First-principles data

Q: What does vdW-DF-cx give for the (10-10) surface of Hf3Sb2S3 in P-62m (6.2 Å film)?
A: The E_vac − EF is 3.4 eV.